DFT results

compound	space group	theory	formation energy per atom [eV per atom]
PdSnS	P2₁3	r2SCAN	-0.54